Calculated properties

When free holes in Cu<sub>2</sub>CdSnTe<sub>3</sub>S [Cm, monoclinic] is calculated with HSE06+SOC, the thermopower at 900 K for a doping level of 1e+18 cm⁻³ is 100 uV/K, the thermopower at 900 K for a doping level of 1e+19 cm⁻³ is 413 uV/K, the thermopower at 900 K for a doping level of 1e+20 cm⁻³ is 247 uV/K and the thermopower at 900 K for a doping level of 1e+21 cm⁻³ is 110 uV/K. We ran r²SCAN+SOC on free holes in weberite-type Ca<sub>2</sub>Sb<sub>2</sub>O<sub>7</sub> and found that its thermopower at 900 K for a doping level of 1e+18 cm⁻³ is 799 uV/K, its thermopower at 900 K for a doping level of 1e+19 cm⁻³ is 601 uV/K, its thermopower at 900 K for a doping level of 1e+20 cm⁻³ is 403 uV/K and its thermopower at 900 K for a doping level of 1e+21 cm⁻³ is 207 uV/K.